monoclinic La5Ti2O12 [C2/m, no. 12] by r2SCAN meta-GGA => rigidity modulus 51 GPa, elastic modulus 136 GPa
cubic Lu6Zr26C31 [Pm-3m, no. 221] by r2SCAN meta-GGA => rigidity modulus 150 GPa, elastic modulus 362 GPa
monoclinic CaPbMgWO6 [P2_1, no. 4] by r²SCAN+rVV10 => rigidity modulus 73 GPa, elastic modulus 189 GPa
V6MoSe11S3 [R3] by r²SCAN+rVV10 => rigidity modulus 26 GPa, elastic modulus 64 GPa
orthorhombic Ti2V2Mo6ZnGe3C8 [Aem2, no. 39] by r2SCAN meta-GGA => rigidity modulus 128 GPa, elastic modulus 323 GPa
triclinic Y23CuAl8O48 [P1, no. 1] by r2SCAN meta-GGA => rigidity modulus 69 GPa, elastic modulus 180 GPa
CsBO2 [R-3c] by r2SCAN meta-GGA => rigidity modulus 8 GPa, elastic modulus 22 GPa
monoclinic LiNi4CoO6 [C2/m, no. 12] by r²SCAN+rVV10 => rigidity modulus 105 GPa, elastic modulus 268 GPa
orthorhombic Sr4Pt [Cmce, no. 64] by r²SCAN+rVV10 => rigidity modulus 10 GPa, elastic modulus 24 GPa
tetragonal KBeSb [P4/nmm, no. 129] by r²SCAN+rVV10 => rigidity modulus 17 GPa, elastic modulus 44 GPa
hexagonal Ta3PbC2S2 [P6_3/mmc, no. 194] by r2SCAN meta-GGA => rigidity modulus 48 GPa, elastic modulus 128 GPa
hexagonal Re6OsCN2 [P-6m2, no. 187] by r2SCAN meta-GGA => rigidity modulus 232 GPa, elastic modulus 588 GPa